DFT results

Compound; Space group; System; Functional; Result
YNi2TaO6; R3, #146; at the lattice parameters of ScNi2TaO6; HSE06 hybrid DFT; "average nearest-neighbor distance ⟨dNN⟩ 1.976 angstrom; mean distance between the yttrium site and the 6 closest atoms 2.237 angstrom"
Cu2GaAlSe4; Aem2, #39; +3.6% biaxial strain in (001), no Poisson relaxation; r2SCAN meta-GGA; "average nearest-neighbor distance ⟨dNN⟩ 2.430 angstrom; shortest Ga–neighbor distance in the first coordination shell 2.442 angstrom; distance from gallium to the furthest atom in its first coordination sphere 2.557 angstrom"
Mn3Fe3Co2Ni4; P2/m, #10; at the lattice parameters of Mn3Fe3Pt2Ni4; DFT (PBEsol); "average nearest-neighbor distance ⟨dNN⟩ 2.525 angstrom; mean distance between the cobalt site and the 12 closest atoms 2.581 angstrom"
Ru3Ge; Fm-3m, #225; at the lattice parameters of Co3Ge; r2SCAN meta-GGA; "average nearest-neighbor distance ⟨dNN⟩ 2.447 angstrom; mean distance between the ruthenium site and the 8 closest atoms 2.447 angstrom"
URe2; P63/mmc; +3% uniaxial strain along [0001], other dimensions held; r2SCAN meta-GGA; "average nearest-neighbor distance ⟨dNN⟩ 2.668 angstrom; shortest U–neighbor distance in the first coordination shell 2.683 angstrom; distance from uranium to the furthest atom in its first coordination sphere 2.683 angstrom"
CdZn3O4; P-4m2, #115; -2.25% biaxial strain in (001), no Poisson relaxation; HSE06 hybrid DFT; "average nearest-neighbor distance ⟨dNN⟩ 1.986 angstrom; shortest O–neighbor distance in the first coordination shell 1.961 angstrom; distance from oxygen to the furthest atom in its first coordination sphere 2.159 angstrom"
Ir2Pd2CoNi3Si4; Fmm2, #42; under +0.75% shear between [010] and [100]; r2SCAN meta-GGA; "average nearest-neighbor distance ⟨dNN⟩ 2.303 angstrom; shortest Co–neighbor distance in the first coordination shell 2.236 angstrom; distance from cobalt to the furthest atom in its first coordination sphere 2.483 angstrom"
TiZr3C3; R3m, #160; at the lattice parameters of TiNb3C3; r2SCAN meta-GGA; "average nearest-neighbor distance ⟨dNN⟩ 2.160 angstrom; average distance from the Zr site to the atoms in its nearest-neighbour shell 2.254 angstrom"
BaMgIn3; I-4m2, #119; ε = +1.5% along [100], all other strain components zero; r2SCAN meta-GGA; "average nearest-neighbor distance ⟨dNN⟩ 3.088 angstrom; shortest In–neighbor distance in the first coordination shell 2.884 angstrom; distance from indium to the furthest atom in its first coordination sphere 2.990 angstrom"
Pb2CdSn3S6; C2/m; -3% uniaxial strain along [100], other dimensions held; DFT (PBEsol); "average nearest-neighbor distance ⟨dNN⟩ 2.694 angstrom; shortest S–neighbor distance in the first coordination shell 2.573 angstrom; distance from sulfur to the furthest atom in its first coordination sphere 3.040 angstrom"
CaMgZnSi2; I-4m2, #119; at the lattice parameters of CaAgZnSi2; r2SCAN meta-GGA; "average nearest-neighbor distance ⟨dNN⟩ 2.583 angstrom; mean distance between the magnesium site and the 4 closest atoms 2.555 angstrom"
brookite TiO2; Pbca, #61; ε = +1.5% along [100], all other strain components zero; r2SCAN meta-GGA; "average nearest-neighbor distance ⟨dNN⟩ 1.899 angstrom; shortest O–neighbor distance in the first coordination shell 1.879 angstrom; distance from oxygen to the furthest atom in its first coordination sphere 2.057 angstrom"
La2PbHfO6; R3, #146; at the lattice parameters of La2PbTiO6; HSE06 hybrid DFT; "average nearest-neighbor distance ⟨dNN⟩ 2.156 angstrom; mean distance between the hafnium site and the 6 closest atoms 2.079 angstrom"
CoPtRu2Al4; P4mm, #99; at the lattice parameters of CoPtNi2Al4; DFT (PBEsol); "average nearest-neighbor distance ⟨dNN⟩ 2.483 angstrom; mean distance between the ruthenium site and the 8 closest atoms 2.512 angstrom"
Co4Al3Ni; Immm, #71; at the lattice parameters of Co4Pt3Ni; r2SCAN meta-GGA; "average nearest-neighbor distance ⟨dNN⟩ 2.555 angstrom; mean distance between the aluminum site and the 12 closest atoms 2.629 angstrom"
Ru2Pt2PdMn2Ni; C2/m, #12; at the lattice parameters of Fe2Pt2PdMn2Ni; r2SCAN meta-GGA; "average nearest-neighbor distance ⟨dNN⟩ 2.659 angstrom; mean distance between the ruthenium site and the 12 closest atoms 2.707 angstrom"
CdTe; P4_2/mnm, #136; under +2.25% shear between [001] and [110]; HSE06 hybrid DFT; "average nearest-neighbor distance ⟨dNN⟩ 2.816 angstrom; shortest Cd–neighbor distance in the first coordination shell 2.813 angstrom; distance from cadmium to the furthest atom in its first coordination sphere 2.878 angstrom"
Cu10AlPt; P-62m, #189; at the lattice parameters of Cu10AlIn; r2SCAN meta-GGA; "average nearest-neighbor distance ⟨dNN⟩ 2.584 angstrom; mean distance between the platinum site and the 12 closest atoms 2.616 angstrom"
C6Al2Cl10N2S4; P-1, #2; ε = +2% along [001], all other strain components zero; HSE06+D3; "average nearest-neighbor distance ⟨dNN⟩ 1.758 angstrom; shortest S–neighbor distance in the first coordination shell 1.545 angstrom; distance from sulfur to the furthest atom in its first coordination sphere 1.705 angstrom"
kesterite CdCu2GeSe4; -; at the lattice parameters of MgCu2GeSe4; HSE06 hybrid DFT; "average nearest-neighbor distance ⟨dNN⟩ 2.420 angstrom; mean distance between the cadmium site and the 4 closest atoms 2.617 angstrom"
Li2CaAg2As2; R-3m, #166; ε = +1.5% along [0001], all other strain components zero; r2SCAN meta-GGA; "average nearest-neighbor distance ⟨dNN⟩ 2.699 angstrom; shortest Ag–neighbor distance in the first coordination shell 2.596 angstrom; distance from silver to the furthest atom in its first coordination sphere 2.744 angstrom"
Ti4B2SnPb; P2/m, #10; at the lattice parameters of Ti4C2SnPb; r2SCAN meta-GGA; "average nearest-neighbor distance ⟨dNN⟩ 2.373 angstrom; mean distance between the boron site and the 6 closest atoms 2.178 angstrom"
Al5MoRh4; P4/mmm, #123; at the lattice parameters of Ti5MoRh4; r2SCAN meta-GGA; "average nearest-neighbor distance ⟨dNN⟩ 2.672 angstrom; average distance from the Al site to the atoms in its nearest-neighbour shell 2.845 angstrom"
W3Mo4; Fmm2, #42; ε = +1.6% along [001], all other strain components zero; r2SCAN meta-GGA; "average nearest-neighbor distance ⟨dNN⟩ 2.740 angstrom; shortest W–neighbor distance in the first coordination shell 2.740 angstrom; distance from tungsten to the furthest atom in its first coordination sphere 2.771 angstrom"